First-principles data

A Zn atom (neighbours O at 1.93, 1.95 and 1.99 Å; H at 1.72 Å; nearest metal Zn at 2.85 Å; 1.72 Å from the defect) at an O vacancy holding one H (charge -1; as H on metal; the missing O was bonded to 2 In and 2 Zn; nearest metals Zn at 2.1 Å, In at 2.2 Å, In at 2.3 Å, Zn at 2.3 Å and Ga at 3.4 Å) in amorphous InGaZnO4 of low density (5.24 g/cm³) was studied in r2SCAN meta-GGA (remark: not checked against measurements; a learned potential made the glass; it may ionize in a larger cell; metals trap two of the electrons, and in HSE06 such forms are almost never as stable as charge +1; without the cell's charged background, about 0.2 eV higher per unit of positive charge; with the core hole its sign may differ), where its Zn 1s binding energy shift in the initial-state approximation, relative to the Zn mean in the pristine film equals 0.24 eV and its initial-state ΔBE(Zn 1s) vs. the same atom without the defect equals 0.59 eV.